Computed values

ferroelectric orthorhombic HfO2, Al_Hf–F_O center, charge -1, spin 1/2, on the O site with 3 Hf at a mean 2.10 Å, about C1 symmetry, nucleus: Hf with 7 O at 2.05 to 2.23 Å, 3.42 Å from the atom with the most spin / r2SCAN on HSE06 geometries (remark: this charge is never the stable one; the electron may be partly the host's own) / net spin within the atom's Voronoi cell 0.022 electrons